DFT results

crystal & symmetry & case & functional & remark & calculated gap between filled and empty levels [eV] \\
\hline
SiC & C2/m & O substituting for C, 1 in 14 & GFN1-xTB (tight binding) & - & 0.000 \\
ZrTiS4 & P-3m1, no. 164 & neutral interstitial S, 24-atom supercell & r2SCAN+D3(BJ) & - & 0.000 \\
Ga5AlN3P3 & P3m1, no. 156 & O substituting for N (next to 3 Al and 1 Ga), on 1 of 9 sublattice sites & revPBE & - & 0.000 \\
In3GaO6 & R3, no. 146 & Ge substituting for Ga, on 1 of 4 sublattice sites & GGA-PBE & - & 0.000 \\
In7SnSb6As2 & Cm, no. 8 & far configuration & GGA-PBE & - & 0.000 \\
In6AsSb5 & P3m1 & Sn substituting for Sb (site 4 of 5), 20% Sn & GGA-PBEsol & - & 0.000 \\
In4Te2SeS & P3m1 & Bi substituting for Te (site 1 of 2), under -1% of biaxial strain in the (0001) plane (on the ordered crystal's own axes), 1 in 8 & PBE+D3(BJ) & doubtful: the moment doesn't fit the electron count, so bands are partly filled on this k-mesh & 0.000 \\
Ge7Sn & P3m1, no. 156 & - & r²SCAN & - & 0.000 \\
ZrHfS2Se2 & P-3m1 & neutral H interstitial, 24-atom cell & r²SCAN & doubtful: the moment doesn't fit the electron count, so bands are partly filled on this k-mesh & 0.000 \\
MgCuP & Pnma & - & vdW-DF & - & 0.134 \\
CsAuBr3 perovskite & I4/mmm & neutral Cs vacancy, 30-atom cell & GGA-PBE & doubtful & 0.000 \\
GaAl2N3 & P3m1, no. 156 & neutral vacancy on the N sublattice (site 4 of 6), 48-atom supercell & B3LYP & - & 0.000 \\
NiSi3P4 & I-42m & neutral P interstitial, 32-atom cell & GGA-PBEsol & - & 0.000 \\
Ga2NP & P3m1, no. 156 & Si substituting for N (site 1 of 2), on 1 of 8 sublattice sites & r²SCAN & - & 0.000 \\
Sn5SiGe6 & P3m1 & - & DFT-LDA & - & 0.069 \\
In2GaAlSb4 & P3m1, no. 156 & Pb substituting for In (site 1 of 2), (0001) biaxial strain ε_∥ = -2.4% (ordered-cell indexing), 1 of 8 sublattice sites & GGA-PBE & - & 0.000 \\